Crystal; Symmetry; Case; Theory; Remark; Mean free path le of conduction electrons at 300 K [nm]
NaCl-type indium arsenide; -; -; PBEsol; -; 4.183
NbAl7; Fm-3m, cubic; -; r2SCAN; -; 4.325
ZrCuZn2; F-43m, cubic; on the lattice of ZrAuZn2; r2SCAN; -; 4.524
Mo2WAl; Fm-3m, cubic; -; r2SCAN; -; 4.396
Lu2NiZn; Fm-3m, cubic; -; r2SCAN; -; 6.242
BaY; P-6m2; -; PBEsol; -; 1.626
ScRhCuMg; F-43m, cubic; -; r2SCAN; -; 6.197
Ti3NbC2N2; P4mm, tetragonal; -; r2SCAN; -; 3.252
NbMo2; Fd-3m; -; PBEsol; doubtful; 0.903
BaCa; Fd-3m; on the lattice of BaSr; r2SCAN; doubtful; 9.744